Simulation summary

With LDA (VWN), we obtain for MnNiCo2Pd12 (No. 139) a mean density of states in a window of roughly ±0.4 eV centred on EF of 1.319 states/eV per atom, a spin polarisation in the vicinity of the Fermi level of -38.79 % and a maximum local spin moment of 3.744 Bohr magnetons.
With SevenNet-0+D3(BJ) (machine-learned potential), we obtain for a neutral gallium monovacancy (V_Ga) (site 2 of 2) in In2Ga2AlAs5 (No. 8) (30-atom cell, chemical potentials of the pure elements) a ΔEf of 2.01 eV.